Computed values

Crystal	Symmetry	Theory	Remark	min. optical phonon freq. at Γ (imag. as negative) [cm^-1]
orthorhombic Ni3IrGe2Si2	Amm2, #38	SevenNet-0 (machine-learned potential)	doubtful: it relaxed to a cell whose proportions differ from the given one's by over 8%	70.97
tetragonal indium gold phosphide In3Au2P5	P4/mmm, #123	PET-OMat-S (machine-learned potential)	-	-39.72
triclinic C18H14O2Se2	P-1, #2	rVV10	-	43.38
monoclinic HfGeO4	Pc, #7	SevenNet-0 (machine-learned potential)	-	102.2